Relaxed structures from a DFT study of Ge on B's site at the As core of the 90° Shockley partial in BAs (F-43m)

They can include metastable forms and reference structures, such as a clean host or a free molecule. Learned potentials proposed many of the starting structures, and made any amorphous part.

The defect in the dipole's cell (As288B287Ge, net moment 1 μB), relaxed in r2SCAN:
576
Lattice="16.5858 -16.6472 0.0114 18.557 16.6472 -0.0169 0 0 13.5337" pbc="T T T"
As 17.34 -14.204 0.027
B 19.249 -13.493 0.025
As 13.299 -11.44 0.02
As 19.159 -11.423 0.017
B 15.249 -10.734 0.02
B 21.074 -10.702 0.011
As 9.284 -8.674 0.017
As 15.209 -8.653 0.015
As 21.043 -8.65 0.008
B 17.166 -7.964 0.014
As 17.181 -5.889 0.013
As 22.987 -5.918 0.002
B 24.932 -5.264 0.018
B 7.256 -5.164 0.012
B 13.265 -5.174 0.009
B 19.143 -5.203 0.01
As 24.962 -3.216 0.024
As 30.651 -3.23 0
As 7.19 -3.073 0.004
As 13.34 -3.088 0.01
As 19.221 -3.13 0.011
B 3.217 -2.426 0.027
B 15.352 -2.416 0.011
B 21.189 -2.448 0.002
As 32.376 -0.38 -0.005
As 15.564 -0.342 0.025
B 17.545 0.349 0.009
B 1.002 0.355 0.042
As 17.771 2.422 0.016
As 30.047 2.371 0.036
As 6.493 2.489 0.006
As 12.059 2.554 0.024
B 19.751 3.119 0.02
B 31.972 3.131 0.021
B 13.995 3.177 0.01
As 25.852 5.132 0.011
As 14.073 5.227 0.008
As 19.878 5.195 0.009
B 27.845 5.848 0.006
B 16.015 5.904 0.006
B 21.863 5.879 0.011
As 10.252 7.978 -0.009
As 16.05 7.963 0.006
As 21.899 7.967 0.008
B 12.191 8.636 0.011
B 17.991 8.661 0.004
B 23.864 8.675 0.021
As 12.185 10.674 0.025
As 17.976 10.731 0.003
As 23.854 10.765 0.009
B 14.108 11.37 -0.003
B 19.913 11.434 0.003
As 19.841 13.51 0.004
B 15.95 14.175 -0.002
B 26.906 -2.607 0.096
As 2.998 -0.336 0.071
B 6.744 0.395 0.079
B 25.821 3.001 0.063
B 11.601 0.57 0.298
As 27.195 -0.621 0.38
B 9.949 0.566 0.992
As 9.325 2.541 1.526
B 10.281 -5.123 1.65
As 10.303 -3.005 1.59
As 29.486 -0.559 1.555
B 7.365 5.968 1.642
As 14.43 -14.215 1.72
B 16.35 -13.499 1.719
As 16.246 -11.427 1.71
As 22.043 -11.396 1.693
B 12.263 -10.782 1.708
B 18.179 -10.729 1.708
As 12.24 -8.67 1.7
As 18.141 -8.659 1.704
As 23.933 -8.65 1.677
B 8.29 -7.961 1.709
B 14.215 -7.968 1.707
B 20.082 -7.962 1.701
B 25.876 -8.006 1.694
As 25.874 -5.979 1.702
As 14.23 -5.874 1.707
As 20.096 -5.899 1.7
As 8.29 -5.835 1.697
B 27.807 -5.33 1.748
B 16.213 -5.195 1.706
B 22.044 -5.22 1.696
As 22.107 -3.154 1.696
As 4.244 -3.097 1.721
As 16.291 -3.115 1.71
B 29.705 -2.586 1.697
B 24.059 -2.496 1.708
B 6.2 -2.362 1.731
B 12.385 -2.353 1.683
B 18.279 -2.429 1.702
As 18.461 -0.354 1.701
As 24.208 -0.412 1.672
B 20.452 0.338 1.679
B 33.245 0.345 1.696
B 14.688 0.364 1.728
As 14.889 2.44 1.705
As 20.725 2.408 1.695
As 3.647 2.456 1.709
B 28.885 2.981 1.705
B 16.848 3.126 1.706
B 22.765 3.078 1.694
B 5.522 3.196 1.689
B 11.175 3.307 1.684
As 28.834 5.118 1.696
As 16.957 5.198 1.699
As 22.851 5.167 1.696
As 11.202 5.309 1.691
B 24.854 5.833 1.712
B 13.14 5.934 1.696
B 18.92 5.894 1.699
As 13.158 7.969 1.702
As 18.96 7.969 1.698
As 24.875 7.958 1.701
B 15.088 8.656 1.698
B 20.919 8.666 1.698
As 15.074 10.709 1.698
As 20.908 10.749 1.697
B 16.994 11.418 1.695
B 22.86 11.464 1.699
As 16.924 13.485 1.691
B 18.834 14.2 1.695
As 18.627 16.291 1.705
As 27.804 -3.307 1.786
As 12.724 -0.283 1.769
B 3.97 0.377 1.773
As 26.732 2.3 1.786
As 6.037 -0.264 1.871
B 26.174 0.269 1.891
As 9.843 -0.236 3.028
B 8.35 3.278 3.248
B 9.404 -2.297 3.291
B 23.296 0.295 3.349
B 30.246 0.303 3.328
As 8.331 5.299 3.313
As 17.345 -14.203 3.408
B 19.251 -13.49 3.409
As 13.289 -11.45 3.398
As 19.157 -11.425 3.399
B 15.243 -10.742 3.399
B 21.076 -10.72 3.392
As 9.281 -8.681 3.397
As 15.207 -8.661 3.396
As 21.04 -8.665 3.39
B 11.252 -7.952 3.386
B 17.165 -7.969 3.395
B 22.971 -7.982 3.376
As 17.181 -5.894 3.394
As 22.972 -5.944 3.385
As 11.258 -5.833 3.369
B 24.914 -5.32 3.387
B 13.253 -5.159 3.399
B 19.142 -5.204 3.392
B 7.308 -5.107 3.398
As 24.925 -3.302 3.39
As 30.642 -3.21 3.41
As 13.307 -3.064 3.408
As 19.219 -3.133 3.39
As 7.297 -2.97 3.393
B 3.197 -2.429 3.403
B 15.337 -2.409 3.406
B 21.183 -2.448 3.386
As 21.339 -0.373 3.374
As 32.285 -0.385 3.352
As 2.975 -0.338 3.42
As 15.543 -0.335 3.444
B 1 0.357 3.399
B 11.785 0.396 3.443
B 17.548 0.351 3.414
As 17.785 2.423 3.395
As 23.703 2.357 3.411
As 29.978 2.378 3.377
As 12.02 2.482 3.372
As 6.471 2.558 3.395
B 13.967 3.142 3.391
B 19.778 3.117 3.388
B 31.938 3.117 3.38
As 25.842 5.127 3.426
As 14.059 5.207 3.388
As 19.887 5.196 3.387
B 27.84 5.838 3.393
B 16.007 5.892 3.389
B 21.873 5.881 3.386
B 10.25 5.968 3.376
As 10.252 7.991 3.386
As 16.044 7.956 3.388
As 21.91 7.974 3.385
B 12.196 8.632 3.397
B 17.985 8.657 3.388
B 23.887 8.676 3.388
As 12.191 10.661 3.414
As 17.971 10.728 3.386
As 23.885 10.789 3.383
B 14.102 11.382 3.396
B 19.906 11.429 3.386
As 19.83 13.504 3.384
B 15.941 14.179 3.38
B 26.826 -2.604 3.485
B 25.804 3.006 3.465
B 6.926 0.564 3.695
As 26.511 -0.6 3.751
B 8.569 0.558 4.403
As 24.229 -0.568 4.932
As 9.187 2.523 4.927
As 10.291 -3.004 5.041
B 7.372 5.954 5.03
As 14.409 -14.219 5.089
B 16.338 -13.507 5.095
As 16.239 -11.433 5.093
As 22.04 -11.389 5.092
B 12.286 -10.749 5.088
B 18.175 -10.735 5.091
As 12.255 -8.654 5.078
As 18.136 -8.664 5.088
As 23.937 -8.654 5.064
B 8.288 -7.965 5.088
B 14.224 -7.959 5.086
B 20.076 -7.972 5.082
B 25.873 -7.99 5.085
As 25.872 -5.961 5.092
As 14.239 -5.873 5.084
As 20.087 -5.912 5.083
As 8.29 -5.841 5.085
B 27.81 -5.316 5.112
B 16.22 -5.194 5.086
B 22.031 -5.243 5.076
B 10.275 -5.124 5.066
As 27.798 -3.288 5.138
As 22.08 -3.194 5.077
As 4.224 -3.117 5.085
As 16.302 -3.118 5.087
B 24.022 -2.582 5.07
B 29.658 -2.509 5.088
B 6.158 -2.366 5.083
B 18.29 -2.428 5.084
B 12.336 -2.348 5.121
As 18.483 -0.354 5.093
As 29.475 -0.414 5.065
B 20.462 0.343 5.074
B 33.221 0.343 5.06
B 3.849 0.373 5.123
B 14.568 0.371 5.147
As 26.984 2.343 5.118
As 14.874 2.439 5.09
As 20.718 2.415 5.082
As 3.643 2.462 5.091
B 16.844 3.122 5.081
B 22.739 3.097 5.08
B 28.96 3.084 5.089
B 5.525 3.215 5.092
B 11.125 3.177 5.059
As 11.174 5.236 5.063
As 16.956 5.196 5.081
As 22.843 5.18 5.082
As 28.883 5.173 5.079
B 13.119 5.899 5.08
B 18.92 5.89 5.078
B 24.842 5.861 5.092
As 13.146 7.946 5.085
As 18.96 7.965 5.078
As 24.87 7.97 5.082
B 15.082 8.639 5.079
B 20.918 8.659 5.077
As 15.072 10.695 5.08
As 20.903 10.742 5.075
B 16.991 11.418 5.077
B 22.853 11.45 5.072
As 16.923 13.49 5.075
B 18.837 14.201 5.075
As 18.632 16.292 5.068
As 5.8 -0.284 5.174
As 12.491 -0.259 5.242
B 27.506 0.292 5.27
As 8.676 -0.265 6.406
B 9.136 -2.326 6.665
As 21.417 -0.382 6.732
B 23.464 0.295 6.705
As 23.74 2.361 6.738
B 25.823 3.016 6.74
B 8.347 3.258 6.661
As 8.322 5.284 6.717
As 17.337 -14.204 6.791
B 19.246 -13.495 6.791
As 13.296 -11.441 6.782
As 19.158 -11.424 6.784
B 15.246 -10.735 6.785
B 21.073 -10.704 6.778
As 9.285 -8.674 6.78
As 15.209 -8.654 6.78
As 21.042 -8.652 6.775
B 11.26 -7.96 6.767
B 17.166 -7.965 6.78
B 22.977 -7.968 6.759
As 11.273 -5.853 6.75
As 17.181 -5.889 6.78
As 22.985 -5.923 6.769
B 24.928 -5.271 6.783
B 7.256 -5.165 6.774
B 13.265 -5.174 6.775
B 19.144 -5.203 6.776
As 24.96 -3.227 6.788
As 30.639 -3.217 6.768
As 7.191 -3.073 6.769
As 13.34 -3.087 6.776
As 19.223 -3.13 6.777
B 26.9 -2.616 6.845
B 21.195 -2.452 6.768
B 3.215 -2.426 6.791
B 15.353 -2.416 6.777
As 32.346 -0.377 6.763
As 2.993 -0.336 6.833
As 15.565 -0.342 6.79
B 17.548 0.349 6.772
B 30.393 0.292 6.75
B 0.994 0.355 6.802
B 6.744 0.395 6.845
As 17.773 2.422 6.771
As 30.029 2.37 6.767
As 6.493 2.489 6.774
As 12.059 2.554 6.791
B 19.755 3.119 6.761
B 31.959 3.129 6.771
B 13.994 3.178 6.776
As 25.852 5.138 6.769
As 14.072 5.227 6.775
As 19.879 5.195 6.771
B 27.845 5.849 6.766
B 10.249 5.948 6.752
B 16.015 5.904 6.772
B 21.864 5.879 6.77
As 10.251 7.978 6.759
As 16.05 7.964 6.772
As 21.9 7.967 6.77
B 12.191 8.634 6.777
B 17.99 8.662 6.769
B 23.866 8.673 6.764
As 12.184 10.67 6.79
As 17.975 10.733 6.769
As 23.855 10.764 6.765
B 14.102 11.378 6.763
B 19.912 11.435 6.768
As 19.839 13.511 6.769
B 15.941 14.18 6.763
As 27.165 -0.628 7.068
B 11.6 0.57 7.064
B 9.949 0.566 7.76
As 26.867 2.23 8.342
As 9.326 2.542 8.293
As 23.933 -8.649 8.445
B 10.284 -5.119 8.415
As 10.304 -3.002 8.356
B 12.386 -2.352 8.45
As 29.467 -0.539 8.382
B 20.467 0.331 8.438
As 20.696 2.406 8.442
B 28.941 2.985 8.449
B 22.72 3.078 8.424
B 24.841 5.878 8.447
B 7.364 5.968 8.41
As 14.422 -14.216 8.478
B 16.345 -13.499 8.482
As 16.244 -11.427 8.476
As 22.043 -11.396 8.46
B 12.269 -10.778 8.474
B 18.179 -10.729 8.474
As 12.244 -8.665 8.465
As 18.142 -8.658 8.471
B 8.294 -7.951 8.47
B 14.218 -7.966 8.473
B 20.083 -7.962 8.468
B 25.874 -8.002 8.462
As 25.873 -5.974 8.471
As 14.232 -5.872 8.473
As 20.097 -5.898 8.468
As 8.292 -5.828 8.461
B 27.806 -5.328 8.508
B 16.214 -5.194 8.472
B 22.048 -5.22 8.463
As 27.81 -3.307 8.542
As 22.114 -3.154 8.465
As 4.244 -3.098 8.485
As 16.292 -3.115 8.475
B 29.704 -2.567 8.47
B 24.072 -2.495 8.476
B 6.2 -2.362 8.496
B 18.281 -2.431 8.468
As 18.467 -0.357 8.46
As 24.238 -0.412 8.452
As 12.725 -0.282 8.534
B 33.243 0.345 8.457
B 3.968 0.377 8.537
B 14.689 0.365 8.493
As 14.89 2.44 8.469
As 3.645 2.456 8.475
B 16.851 3.126 8.467
B 5.521 3.196 8.456
B 11.175 3.307 8.451
As 28.841 5.126 8.456
As 16.958 5.198 8.464
As 22.844 5.173 8.462
As 11.202 5.31 8.459
B 13.14 5.935 8.464
B 18.919 5.893 8.462
As 13.158 7.971 8.469
As 18.961 7.969 8.462
As 24.868 7.99 8.452
B 15.088 8.657 8.463
B 20.919 8.667 8.461
As 15.073 10.712 8.463
As 20.908 10.75 8.461
B 16.993 11.42 8.46
B 22.861 11.462 8.461
As 16.922 13.488 8.456
B 18.832 14.201 8.459
As 18.625 16.292 8.466
As 6.035 -0.264 8.635
B 26.218 0.243 8.622
As 9.844 -0.236 9.795
B 8.35 3.279 10.015
B 22.973 -7.976 10.144
As 11.264 -5.822 10.136
B 9.405 -2.296 10.057
As 21.325 -0.4 10.145
As 32.319 -0.38 10.133
B 23.272 0.233 10.137
B 30.314 0.297 10.108
As 30.001 2.368 10.148
As 12.022 2.482 10.139
B 31.947 3.12 10.148
As 8.331 5.3 10.08
B 10.25 5.97 10.143
As 19.831 13.504 10.149
B 15.947 14.181 10.149
As 17.342 -14.203 10.173
B 19.249 -13.489 10.175
As 13.293 -11.448 10.165
As 19.158 -11.423 10.166
B 15.246 -10.741 10.166
B 21.076 -10.718 10.159
As 15.209 -8.66 10.163
As 21.042 -8.662 10.157
As 9.299 -8.647 10.164
B 17.165 -7.969 10.162
B 11.266 -7.935 10.153
As 17.181 -5.895 10.161
As 22.977 -5.935 10.154
B 24.918 -5.302 10.157
B 13.258 -5.154 10.166
B 19.14 -5.207 10.159
B 7.308 -5.105 10.165
As 24.942 -3.276 10.166
As 30.648 -3.211 10.172
As 13.31 -3.06 10.174
As 19.216 -3.139 10.158
As 7.297 -2.969 10.16
B 26.855 -2.601 10.24
B 21.176 -2.463 10.155
B 3.198 -2.43 10.169
B 15.339 -2.407 10.172
As 2.976 -0.338 10.184
As 15.545 -0.334 10.207
B 1.002 0.357 10.162
B 11.786 0.396 10.209
B 17.552 0.35 10.177
As 23.465 2.281 10.172
As 17.78 2.423 10.16
As 6.471 2.558 10.162
B 13.97 3.142 10.158
B 19.769 3.117 10.153
As 14.06 5.208 10.155
As 19.882 5.196 10.153
As 25.848 5.346 10.19
B 16.008 5.891 10.155
B 21.867 5.885 10.152
B 27.88 5.884 10.16
As 10.252 7.994 10.153
As 16.045 7.955 10.153
As 21.908 7.978 10.151
B 12.195 8.637 10.165
B 17.986 8.656 10.154
B 23.883 8.685 10.155
As 12.191 10.669 10.18
As 17.972 10.727 10.152
As 23.883 10.795 10.15
B 14.105 11.383 10.161
B 19.907 11.43 10.152
Ge 25.782 2.97 10.264
As 26.656 -0.592 10.461
B 6.925 0.564 10.462
B 8.569 0.558 11.17
As 9.188 2.523 11.694
As 23.938 -8.65 11.831
As 12.259 -8.649 11.847
B 20.077 -7.97 11.85
B 22.033 -5.236 11.845
B 10.277 -5.12 11.834
As 22.091 -3.185 11.848
As 10.291 -3.002 11.808
B 24.031 -2.549 11.845
As 24.256 -0.528 11.758
As 29.538 -0.428 11.834
B 20.451 0.337 11.845
B 33.254 0.344 11.832
B 11.125 3.177 11.826
As 11.174 5.236 11.829
As 16.956 5.196 11.848
As 22.833 5.186 11.848
B 13.119 5.9 11.847
B 18.92 5.889 11.847
B 7.373 5.957 11.797
As 18.96 7.965 11.845
B 15.084 8.638 11.846
B 20.918 8.66 11.846
As 15.075 10.692 11.844
As 20.903 10.742 11.843
B 16.994 11.416 11.844
B 22.854 11.449 11.843
As 16.929 13.488 11.841
B 18.842 14.201 11.844
As 18.651 16.294 11.84
As 14.414 -14.22 11.863
B 16.341 -13.504 11.865
As 16.241 -11.431 11.86
As 22.041 -11.387 11.858
B 12.294 -10.745 11.856
B 18.176 -10.733 11.858
As 18.138 -8.663 11.855
B 8.291 -7.955 11.861
B 14.227 -7.957 11.854
B 25.875 -7.984 11.852
As 25.875 -5.953 11.86
As 14.24 -5.871 11.851
As 20.089 -5.909 11.851
As 8.291 -5.835 11.854
B 27.812 -5.306 11.882
B 16.22 -5.194 11.853
As 27.808 -3.275 11.91
As 4.224 -3.117 11.853
As 16.301 -3.118 11.854
B 29.679 -2.518 11.857
B 6.158 -2.366 11.85
B 18.286 -2.43 11.851
B 12.337 -2.346 11.888
As 18.476 -0.355 11.86
As 5.8 -0.284 11.941
B 3.848 0.373 11.89
B 14.571 0.371 11.913
As 14.875 2.439 11.858
As 20.679 2.413 11.866
As 3.642 2.462 11.857
B 16.847 3.122 11.851
B 22.684 3.098 11.88
B 29.027 3.089 11.881
B 5.525 3.216 11.858
As 28.892 5.18 11.855
B 24.827 5.905 11.891
As 13.147 7.949 11.852
As 24.861 8.002 11.868
As 12.492 -0.258 12.009
B 27.592 0.236 12.071
As 27.135 2.259 12.099
As 8.675 -0.265 13.173
B 9.136 -2.326 13.433
B 8.347 3.258 13.427
B 11.259 -7.961 13.536
B 22.979 -7.964 13.526
As 11.272 -5.853 13.518
As 21.389 -0.376 13.516
B 23.402 0.291 13.479
B 30.437 0.294 13.505
As 23.724 2.354 13.517
As 8.323 5.284 13.483
B 10.249 5.948 13.517
